Simulation summary

[PBEsol] silicon substituting for copper at the coincidence interface between Al-terminated θ-CuAl₂(001) and N-terminated WC-type TaN(0001), areal solute density 1/1.08 nm⁻², commensurate 3:15 surface cells, θ = 15°, ε(TaN) = 0.1%, -3.7% (remark: not checked against measurements; an idealized interface, with no sites tried inside the TaN): segregation energy at the most stable site, relative to a substitutional site in bulk CuAl₂ (negative = favorable segregation) = -0.55 eV